First-principles data

Q: What does PBEsol give for a film with its surfaces parallel to the (010) planes of VMo₂ (slab thickness ca. 11 Å, Miller indices {110} in the underlying cubic lattice, Nb substitution at the outermost V positions)?
A: The mean density of states in a window of roughly ±0.2 eV centred on EF is 0.815 states/eV per atom.

Task: estimate the r²SCAN+rVV10 result for Ca₂Ni₃O₈ (C2/m).
Answer: atomic volume 10.9 Å3/atom

Task: estimate the HSE06 result for CaV₃O₈(1 1 0) surface (C2/m) (d_slab = 4.7 Å).
Answer: valence band maximum below the vacuum level 7.98 eV

Task: estimate the LDA result for the (100) surface of Co2NiAl (I-4m2) (7.3 Å film).
Answer: mean density of states in a window of roughly ±0.2 eV centred on EF 1.173 states/eV per atom, spin polarization around the Fermi energy -58.07 % and maximum local spin moment 1.676 μB

Q: What does PBEsol give for the (110) surface of Mg3ZrAu2 (Pmc21) (12.1 Å film)?
A: The specific surface energy is 1.33 J/m^2.

Q: What does r²SCAN give for the (0001) surface of NiSe (P63/m) (3.7 Å film)?
A: The calculated min. direct gap is 0.206 eV.

Q: What does r²SCAN give for Ca₂La₂Ir₈As₇P (I4mm)?
A: The atomic volume is 19.1 Å3/atom.

Task: estimate the MS-B86bl result for ScTi2PtN (I4/mcm).
Answer: mean density of states in a window of roughly ±0.4 eV centred on EF 0.522 states/eV per atom

Task: estimate the PBEsol result for AgCdInSe₃ (Cm).
Answer: E_f -0.42 eV atom⁻¹

Task: estimate the r²SCAN result for Rb2GeClIBr2 (Immm).
Answer: E_f -1.46 eV atom⁻¹

Task: estimate the r²SCAN result for W₄MoSi₁₀(1 0 0) surface (C2/m) (d_slab = 8.3 Å).
Answer: WF 4.50 eV

Task: estimate the r²SCAN result for Zr₂AsN(1 1 0) surface (P4/mmm) (d_slab = 10.1 Å).
Answer: specific surface energy -0.26 J/m^2

Q: What does PBEsol give for AgAl₅Se₈ (P4̄2m)?
A: The reciprocal of the direction-averaged inverse hole effective mass is 0.814 m_e, the G_Hill is 18.65 GPa, the E_Hill is 47.99 GPa, the second-order elastic constant C11 is 61.72 GPa, the second-order elastic constant C12 is 40.34 GPa and the second-order elastic constant C13 is 24.95 GPa.

Q: What does optB88-vdW give for Nb₅Au (P2/m)?
A: The mean density of states in a window of roughly ±0.4 eV centred on EF is 0.947 states/eV per atom.

Task: estimate the r²SCAN result for the (100) surface of TiGeO4 (C2/m) (14.0 Å film).
Answer: electron affinity 4.08 eV

Q: What does PBEsol give for Co₂PtNi₃Al₆(1 0 0) surface (P2/m) (d_slab = 6.1 Å)?
A: The WF is 4.87 eV.

Q: What does r²SCAN give for a substitutional Ge impurity at the Ga site (Ge_Ga) in Ti₄GaC₂S (P6̄m2) (1/4 substitution)?
A: The mean density of states in a window of roughly ±0.4 eV centred on EF is 0.314 states/eV per atom.

Q: What does TM give for NbCoSi(0 0 1) surface (P4/nmm) (d_slab = 18.5 Å)?
A: The specific surface energy is 2.86 J/m^2.

Task: estimate the LDA result for neutral antisite Sb on the As sublattice (Sb_As) in In₄N₂AsSb (Pmm2) (32-site supercell).
Answer: mean density of states in a window of roughly ±0.4 eV centred on EF 0.298 states/eV per atom

Q: What does HSE06 give for MnFe₄PtNi₄ (P4mm) (remark: doubtful: it includes the strain energy of another functional's geometry)?
A: The E_f is -0.16 eV atom⁻¹.

Q: What does LDA give for Ni₃GeSi (P6̄m2) (remark: doubtful: it includes the strain energy of another functional's geometry)?
A: The E_f is -0.47 eV atom⁻¹.

Q: What does LDA give for a neutral Nb vacancy (site 3 of 3) in Hf5Nb3CN7 (Pm) (32-atom cell, from the pure elements) (remark: doubtful: it includes the strain energy of another functional's geometry)?
A: The formation enthalpy is 1.54 eV.

Task: estimate the HSE06 result for PtSbSe(112̄0) surface (P3m1) (d_slab = 7.8 Å).
Answer: calculated energy gap 0.00 eV

Q: What does MACE-MPA-0 (machine-learned potential) give for a neutral Pu vacancy (V_Pu) in PuRu₂ (Fd3̄m) (in the ruthenium-rich limit, using a cell of 24 atoms)?
A: The formation enthalpy is 2.64 eV.